DFT results

A 2D form of Hf$_2$Ti$_2$Se$_5$Te$_3$ (Pm) (1L) was studied in DFT (LDA), where its D(E) averaged from about 0.2 eV below to about 0.2 eV above E$_F$ equals 0.346 states/eV per atom.